Calculated properties

HSE predicts that orthorhombic BaSrPb (Pnma) has a calculated band-gap energy of 0.46 eV.

HSE predicts that orthorhombic Bi2GeO5 (Cmc21) has a calculated band-gap energy of 3.76 eV. When Bi2GeO5 (orthorhombic, Cmc21) is measured, the optical gap is 3.35 eV (powder, nanostructure, from absorption edge near 370 nm, nanosheet microflowers, UV-vis diffuse reflectance).